Computed values

| formula | space group | system | theory | result |
|---|---|---|---|---|
| ordered Ga0.25Al0.75As | P-43m, #215 | -1.5% (001) biaxial strain | DFT-r2SCAN | theoretical density 4.160 g/cm3; average distance from each atom to its closest neighbor 2.443 Å; shortest Ga nearest-neighbour distance 2.449 Å; d_max from Ga to its first coordination shell 2.449 Å; perpendicular strain ε⊥ along the (001) normal 1.392 % |
| MgGeF4 | Amm2 | - | DFT-PBEsol | theoretical density 4.069 g/cm3; average distance from each atom to its closest neighbor 2.213 Å; lattice parameter a 5.308 Å; b lattice parameter 5.156 Å; unit-cell edge length c 5.156 Å; mean bond length between the Mg site and its 8 nearest neighbours 2.193 Å |
| LaZrAs2 | R-3m | - | DFT-r2SCAN | theoretical density 6.480 g/cm3; average distance from each atom to its closest neighbor 2.844 Å; lattice parameter a 4.067 Å; unit-cell edge length c 20.39 Å; mean bond length between the Zr site and its 6 nearest neighbours 2.784 Å |
| CuMo2Ti3 | P4/mmm, #123 | - | DFT-r2SCAN | theoretical density 7.209 g/cm3; average distance from each atom to its closest neighbor 2.685 Å; lattice parameter a 3.176 Å; unit-cell edge length c 9.114 Å; mean bond length between the Cu site and its 14 nearest neighbours 2.887 Å |
| Sc2SbP | P63/mmc | - | DFT-r2SCAN | theoretical density 4.577 g/cm3; average distance from each atom to its closest neighbor 2.747 Å; lattice parameter a 3.919 Å; unit-cell edge length c 13.24 Å; mean bond length between the Sc site and its 3 nearest neighbours 2.687 Å |
| AgNi2Ru | R-3m, #166 | - | DFT-r2SCAN | theoretical density 10.43 g/cm3; average distance from each atom to its closest neighbor 2.553 Å; lattice parameter a 2.656 Å; unit-cell edge length c 25.50 Å; mean bond length between the Ru site and its 12 nearest neighbours 2.588 Å |
| PtTiS3Se | P3m1, #156 | - | r²SCAN+D3(BJ) | theoretical density 5.948 g/cm3; average distance from each atom to its closest neighbor 2.446 Å; lattice parameter a 3.409 Å; unit-cell edge length c 11.60 Å; mean bond length between the Pt site and its 6 nearest neighbours 2.475 Å |
| BiZr2AsSe2 | Cm, #8 | - | DFT-r2SCAN | theoretical density 7.610 g/cm3; average distance from each atom to its closest neighbor 2.722 Å; average bond length from As to its 6 closest atoms 2.827 Å; average bond length from Bi to its 6 closest atoms 2.984 Å |